Computed values

At the r2SCAN meta-GGA level, interstitial F at the coincidence interface of tetragonal MoSi2(110) with N-terminated wurtzite AlN(000-1) (one impurity atom per 0.71 nm², near-coincidence match of 4:9 surface cells, in-plane rotation 0.1°, misfit accommodated by straining AlN -2.8% and -3.1%) (remark: not checked against measurements; an idealized interface, with no sites tried inside the AlN) shows a segregation energy from an interstitial site in bulk MoSi2 (negative if bound) (most stable site) of -5.64 eV.